Computed values

Within hybrid DFT (HSE06), N adatom defect on a suspended 1T-HfS2 monolayer (remark: the same atoms are lower as another defect; such sites, shapes and spins missed their lab check) is found to have a perpendicular height of the N atom above the sheet's outermost atomic plane for q = 0 of 0.80 Å, a net atomic charge of N from Bader analysis, charge state 0 of -1.01 e, a M_tot (spin only, q = -1) of 0.0 μB, a distance from N to the nearest S atom, charge state q = -1 of 1.66 Å, a perpendicular height of the N atom above the sheet's outermost atomic plane for q = -1 of 0.69 Å and a net atomic charge of N from Bader analysis, charge state -1 of -1.22 e.